DFT results

Formula; Space group; Case; Method; Remark; Result
In2GaSbAs4; No. 82; -; PET-OMAD-S (machine-learned potential); -; energy of formation -0.01 eV per atom
MnZnPI; Cm; +0.75% biaxial strain in the (010) plane; BLYP; -; "density of states within about 0.4 eV of the Fermi level 0.205 states/eV per atom; largest spin moment on one atom 4.229 μB"
GaS; P63/mmc; started as wurtzite; PBE+D4; -; "density of states within about 0.2 eV of the Fermi level 0.370 states/eV per atom; mean Fermi velocity 6.684 10⁵ m/s; energy relative to the P63/mmc structure 304.2 meV/atom"
Al2SeS; No. 11; -; PBE+D3(BJ); without LO-TO splitting; top optical phonon 474 cm⁻¹
GaAlSb2; No. 12; +2% biaxial strain in the (001) plane; PET-OMAD-S (machine-learned potential); -; volume 23.1 Å³ per atom
AgInClBr; No. 38; -1.5% uniaxial strain along [100], other dimensions held; rev-vdW-DF2; -; mean electron mass 0.39 electron masses
SiSn; Cm; -1% biaxial strain in the (010) plane; DFT (PBEsol); -; "lattice constant a 13.97 Å; lattice constant b 4.237 Å; lattice constant c 7.246 Å; density 4.614 g/cm³; mean distance to the nearest neighbour 2.499 Å; shortest distance from Si to its first shell of neighbours 2.391 Å"
MgZn5O6; Cm; -2.4% biaxial strain in the (001) plane; DFT (PBE); -; volume 12.0 Å³ per atom
Na2TaNbO6; No. 148; -; HSE06@PBE; -; calculated smallest direct gap 4.244 eV
Ir2Co3Si10; No. 166; -; r2SCAN meta-GGA; -; density of states within about 0.4 eV of the Fermi level 0.303 states/eV per atom
CaNi2SbBi; No. 129; -; DFT (PBE); -; largest spin moment on one atom 0.000 μB
Cu3TaSe2S2; Cmm2; +2% biaxial strain in the (001) plane; DFT (PBEsol); -; volume 21.7 Å³ per atom